First-principles data

At the DFT (r2SCAN) level, a pair made of the silicon vacancy and a hafnium dopant on a silicon site in beta-Si3N4 (remark: the host may rearrange around Hf_Si–v_Si(-2); Hf_Si–v_Si(-4) may not be converged; Hf_Si–v_Si can rearrange into a lower defect) shows a (2-/4-) CTL above the VBM of 2.12 eV.
At the r2SCAN with HSE06 band edges level, an aluminum-on-silicon antisite defect in pyrope (Mg3Al2Si3O12) (remark: further charges may be stable) shows a (0/-) CTL above the VBM of 1.75 eV and a (0/-) CTL below the CBM of 5.31 eV.
At the r2SCAN+rVV10 with HSE06 band edges level, Ac on Cs's site in Cs2Ac2ZrSe6 (C2/m) (remark: further charges may be stable) shows a (2+/+) CTL above the VBM of 2.09 eV and a (2+/+) CTL below the CBM of 0.59 eV.
At the r2SCAN+rVV10 with HSE06 band edges level, the tellurium vacancy in Bi2GeTe4 (R-3m, #166) (Wyck. 6c, x/a = 0, y/b = 0, z/c = 0.13) (remark: further charges may be stable) shows a (2+/2-) CTL above the VBM of 0.54 eV and a (2+/2-) CTL below the CBM of 0.46 eV.